## single Co interstitial in a-C:H with 36% H content, electron chemical potential at midgap
PBEsol on r2SCAN geometries results
remark: not checked against measurements; the glass is a bond-switching model; charge or spin leaves the guest in some cells; this method may prefer other sites
most stable charge state: 0.00 e

## GaSb (space group F-43m), interstitial F at the Ga core of the 30° Shockley partial, Burgers vector 1/6⟨112⟩, line along ⟨110⟩, glide plane (111), core structure: glide set, with its core atoms paired along the line, one defect per 17.3 Å of line
HSE06 on r2SCAN geometries results
remark: not checked against measurements; an electronic state is unsure
most stable charge state at the dislocation core with the Fermi level at mid-gap: 1 e
stable q (bulk site, E$_{F}$ − E$_{V}$ = E$_{g}$/2): -1 e
(+1/-1) transition level above the bulk valence band maximum for the defect in bulk material: 0.14 eV

## Si (space group Fd-3m), W on Si's site at the 90° Shockley partial, Burgers vector 1/6⟨112⟩, line along ⟨110⟩, glide plane (111), core structure: glide set, with the double-period reconstruction, one defect per 15.4 Å of line
HSE06 on r2SCAN geometries results
remark: not checked against measurements
most stable charge state at the dislocation core with the Fermi level at mid-gap: -1 e
stable q (bulk site, E$_{F}$ − E$_{V}$ = E$_{g}$/2): 0.00 e
charge transition level ε(0/-1) at the dislocation core, relative to the bulk VBM: 0.54 eV
(0/-1) transition level above the bulk valence band maximum for the defect in bulk material: 1.11 eV

## an extra Ag atom in organosilicate glass (SiCOH) with two methyl groups to three Si, Fermi level at mid-gap
PBEsol on r2SCAN geometries results
remark: not checked against measurements; the glass is a bond-switching model
most stable charge state: 1 e

## interstitial Pt in a-SiN:H with 20 at.% H, electron chemical potential at midgap
DFT-r2SCAN results
remark: not checked against measurements; the glass is a bond-switching model
most stable charge state: 0.00 e

## amorphous Y$_{2}$O$_{3}$ with one added La atom, electron chemical potential at midgap
DFT-r2SCAN results
remark: not checked against measurements; a learned potential made the glass
most stable charge state: 3 e

## an extra Co atom in amorphous sp²-bonded BN, Fermi level at mid-gap
r2SCAN+rVV10 on r2SCAN geometries results
remark: not checked against measurements; the glass is a bond-switching model; no lower charge was tried; the guest binds to a flaw of the glass in some cells
most stable charge state: -1 e

## amorphous Si$_{2}$N$_{2}$O with one added Au atom, electron chemical potential at midgap
DFT-r2SCAN results
remark: not checked against measurements; a learned potential made the glass; no lower charge was tried
most stable charge state: -1 e

## extra Sr atom in OSG (SiCOH) with a CH3:Si ratio of 1:3, electron chemical potential at midgap
DD-PBE0 on r2SCAN geometries results
remark: not checked against measurements; the glass is a bond-switching model
most stable charge state: 2 e

## AlN (space group P6$_{3}$mc, No. 186), Al-site Ti at a full basal ⟨a⟩ screw dislocation, Burgers vector 1/3⟨11-20⟩, line along ⟨11-20⟩, core structure: shuffle set, in the middle of a six-membered ring, one defect per 12.4 Å of line
HSE06 on r2SCAN geometries results
remark: not checked against measurements
most stable charge state at the dislocation core with the Fermi level at mid-gap: 1 e
stable q (bulk site, E$_{F}$ − E$_{V}$ = E$_{g}$/2): 1 e
charge transition level ε(+1/0) at the dislocation core, relative to the bulk VBM: 2.89 eV
charge transition level ε(0/-1) at the dislocation core, relative to the bulk VBM: 4.37 eV
(+1/0) transition level above the bulk valence band maximum for the defect in bulk material: 3.55 eV
(0/-1) transition level above the bulk valence band maximum for the defect in bulk material: 4.93 eV

## amorphous Si$_{3}$N$_{4}$ with one added Pt atom, electron chemical potential at midgap
r2SCAN+rVV10 on r2SCAN geometries results
remark: not checked against measurements; a learned potential made the glass; the guest binds to a flaw of the glass in some cells
most stable charge state: 0.00 e

## Ge (space group Fd-3m), Ag on Ge's site at the 90° Shockley partial, Burgers vector 1/6⟨112⟩, line along ⟨110⟩, glide plane (111), core structure: glide set, with the single-period reconstruction, one defect per 16.1 Å of line
HSE06 on r2SCAN geometries results
remark: not checked against measurements; an electronic state is unsure
most stable charge state at the dislocation core with the Fermi level at mid-gap: -1 e
stable q (bulk site, E$_{F}$ − E$_{V}$ = E$_{g}$/2): -1 e
charge transition level ε(0/-1) at the dislocation core, relative to the bulk VBM: 0.25 eV
(+1/0) transition level above the bulk valence band maximum for the defect in bulk material: 0.10 eV
(0/-1) transition level above the bulk valence band maximum for the defect in bulk material: 0.21 eV
(-1/-2) transition level above the bulk valence band maximum for the defect in bulk material: 0.53 eV